First-principles data

HSE06 on r2SCAN geometries run on amorphous In-Ga oxide (In:Ga = 3:1), O atom (bonded to 2 In and 1 Ga; 3.88 Å from the defect) at interstitial H (charge -1; as a hydroxyl; nearest metals In at 2.6 Å, In at 2.7 Å, In at 2.8 Å, In at 2.9 Å and In at 3.1 Å) (remark: such values missed their lab check; a learned potential made the glass; it may ionize in a larger cell; metals trap two of the electrons, and in HSE06 such forms are almost never as stable as charge +1) finished: ¹⁷O quadrupolar coupling constant C_Q = 5.78 MHz
LAK on r2SCAN geometries run on amorphous InGaZnO4, O atom (bonded to 1 In, 1 Ga and 1 Zn; 3.53 Å from the defect) at interstitial H (charge -1; as H on metal; nearest metals Zn at 1.6 Å, Zn at 1.8 Å, In at 2.7 Å, In at 2.7 Å and Zn at 3.2 Å) (remark: such values missed their lab check; a learned potential made the glass; usually not the lowest form at this charge; includes a lasting rearrangement of the glass; the sign means little, as η is near 1) finished: ¹⁷O quadrupolar coupling constant C_Q = 3.69 MHz
r2SCAN with semicore states run on a-In-Ga-O (cation ratio In:Ga = 1:2), O atom (bonded to 1 In and 2 Ga at 1.87 to 2.06 Å), quenched structure 1, no defects (remark: such values missed their lab check; a learned potential made the glass) finished: ¹⁷O quadrupolar coupling constant C_Q = 4.50 MHz
r2SCAN with semicore states run on amorphous phase of In-Ga-Zn-O with 10:1:1 cation stoichiometry, O atom (bonded to 3 In at 2.04 to 2.16 Å), quenched structure 3, no defects (remark: such values missed their lab check; a learned potential made the glass) finished: ¹⁷O quadrupolar coupling constant C_Q = 4.51 MHz
HSE06 on r2SCAN geometries run on amorphous In-Zn oxide (In:Zn = 1:3), O atom (bonded to 3 Zn at 1.86 to 1.96 Å), defect-free, quenched sample 4 (remark: such values missed their lab check; a learned potential made the glass) finished: ¹⁷O quadrupolar coupling constant C_Q = 4.73 MHz
r²SCAN run on amorphous phase of In-Ga-Zn-O with 2:1:1 cation stoichiometry, O atom (bonded to 4 In; 3.02 Å from the defect) at interstitial H (charge -1; as H on metal; nearest metals In at 1.8 Å, Ga at 2.4 Å, In at 2.6 Å, In at 3.2 Å and Zn at 3.4 Å) (remark: such values missed their lab check; a learned potential made the glass; usually not the lowest form at this charge; includes a lasting rearrangement of the glass) finished: ¹⁷O quadrupolar coupling constant C_Q = -1.13 MHz, EFG asymmetry parameter η = 0.50
HSE06 on r2SCAN geometries run on amorphous phase of In-Ga-Zn-O with 3:1:2 cation stoichiometry, O atom (bonded to 1 In and 2 Ga; 3.11 Å from the defect) at an O vacancy holding one H (charge +1; as H on metal; the missing O was bonded to 1 In, 1 Ga and 2 Zn; nearest metals Zn at 2.0 Å, Zn at 2.0 Å, In at 2.5 Å, Ga at 2.9 Å and Ga at 3.2 Å) (remark: such values missed their lab check; a learned potential made the glass) finished: ¹⁷O quadrupolar coupling constant C_Q = 5.50 MHz
HSE06 on r2SCAN geometries run on amorphous In-Zn oxide (In:Zn = 5:1), O atom (bonded to 3 In; 2.01 Å from the defect) at interstitial H (charge +1; as a hydroxyl; nearest metals In at 2.4 Å, In at 2.5 Å, In at 2.6 Å, In at 2.8 Å and In at 3.3 Å) (remark: such values missed their lab check; a learned potential made the glass) finished: ¹⁷O quadrupolar coupling constant C_Q = -2.28 MHz
HSE06 on r2SCAN geometries run on amorphous phase of In-Ga-Zn-O with 1:3:6 cation stoichiometry, O atom (bonded to 1 Ga and 3 Zn; 3.79 Å from the defect) at interstitial H (charge -1; as a hydroxyl; nearest metals Ga at 2.4 Å, Zn at 2.6 Å, In at 2.7 Å, In at 2.7 Å and Zn at 3.0 Å) (remark: such values missed their lab check; a learned potential made the glass; metals trap two of the electrons, and in HSE06 such forms are almost never as stable as charge +1) finished: ¹⁷O quadrupolar coupling constant C_Q = -2.71 MHz
r²SCAN run on amorphous In-Zn oxide (In:Zn = 1:1), O atom (neighbours Zn at 2.05 Å (which has 4 O), In at 2.11 Å (4 O), Zn at 2.14 Å (5 O), Zn at 2.14 Å (5 O); 2.36 Å from the defect) at an O vacancy holding one H (charge -1; as H on metal; the missing O was bonded to 3 In and 1 Zn; nearest metals In at 1.7 Å, In at 2.3 Å, In at 2.5 Å, In at 2.5 Å and Zn at 3.5 Å) (remark: such values missed their lab check; a learned potential made the glass; it may ionize in a larger cell; metals trap two of the electrons, and in HSE06 such forms are almost never as stable as charge +1) finished: ¹⁷O quadrupolar coupling constant C_Q = -3.38 MHz, EFG asymmetry parameter η = 0.71
r²SCAN run on amorphous phase of In-Ga-Zn-O with 1:4:1 cation stoichiometry, O atom (bonded to 2 In and 1 Ga at 1.89 to 2.20 Å), quenched structure 2, no defects (remark: such values missed their lab check; a learned potential made the glass) finished: ¹⁷O quadrupolar coupling constant C_Q = 5.20 MHz, EFG asymmetry parameter η = 0.65
r²SCAN run on amorphous In-Ga-Zn oxide (In:Ga:Zn = 1:1:2), O atom (bonded to 2 In, 1 Ga and 1 Zn; 2.99 Å from the defect) at an O vacancy (charge +2; the missing O was bonded to 1 In, 1 Ga and 2 Zn; nearest metals Zn at 2.4 Å, Zn at 2.4 Å, Ga at 2.6 Å, Zn at 3.3 Å and Ga at 3.4 Å) (remark: such values missed their lab check; a learned potential made the glass; includes a lasting rearrangement of the glass) finished: ¹⁷O quadrupolar coupling constant C_Q = -3.74 MHz, EFG asymmetry parameter η = 0.70